* hexagonal SrCu<sub>3</sub>Zn<sub>2</sub> [No. 191], in the unit cell of SrRh<sub>3</sub>Zn<sub>2</sub>: r2SCAN mean nearest-neighbour (NN) spacing 2.651 angstrom, mean distance between the copper site and the 8 closest atoms 2.648 angstrom
* GaPSSe3 [P1], on the lattice of GaAsSSe3: PBEsol mean nearest-neighbour (NN) spacing 2.191 angstrom, mean distance between the phosphorus site and the 4 closest atoms 2.190 angstrom
* tetragonal ordered Hf<sub>1.5</sub>Ti<sub>0.5</sub>Rh [No. 99], -2.25% biaxial (001) strain at constant perpendicular cell length: r2SCAN mean nearest-neighbour (NN) spacing 2.740 angstrom, minimum first-shell distance around Ti 2.671 angstrom, longest Ti–X distance (X = first-shell neighbor) 3.493 angstrom
* SrAg6F8 [R-3], +3% uniaxial strain along [1-100], other dimensions held: PBEsol mean nearest-neighbour (NN) spacing 2.261 angstrom, minimum first-shell distance around F 2.228 angstrom, longest F–X distance (X = first-shell neighbor) 2.887 angstrom
* cubic AgMgRhH<sub>6</sub> [No. 216], in the unit cell of NaMgRhH<sub>6</sub>: r2SCAN mean nearest-neighbour (NN) spacing 1.814 angstrom, mean distance between the silver site and the 12 closest atoms 2.404 angstrom
* TiSnS2Se2 [Imm2], on the lattice of ZrSnS2Se2: r2SCAN mean nearest-neighbour (NN) spacing 2.502 angstrom, mean distance between the titanium site and the 6 closest atoms 2.556 angstrom
* monoclinic Ga<sub>3</sub>Al<sub>2</sub>N<sub>4</sub>P [No. 8], +2% biaxial (010) strain at constant perpendicular cell length: r2SCAN mean nearest-neighbour (NN) spacing 1.993 angstrom, minimum first-shell distance around P 2.257 angstrom, longest P–X distance (X = first-shell neighbor) 2.310 angstrom
* L12 TiCo<sub>3</sub> [No. 221], -3.6% biaxial (111) strain at constant perpendicular cell length: r2SCAN (remark: doubtful) mean nearest-neighbour (NN) spacing 2.444 angstrom, minimum first-shell distance around Ti 2.444 angstrom, longest Ti–X distance (X = first-shell neighbor) 2.506 angstrom